Formula & Symmetry & System & Theory & Volume [Å³ per atom] \\
\hline
CdCl$_{4}$Pb & P4/mmm & - & PBE & 27 \\
CGeSiSn & P3m1 & under uniaxial strain of -2.4% in the [11$\bar{2}$0] direction & PBE & 19 \\
SSeW & P$\bar{3}$m1 & - & PET-OMAD-S+D3(BJ) (machine-learned potential) & 18 \\
LaRu2Si2 & I4/mmm & - & SevenNet-0 (machine-learned potential) & 18 \\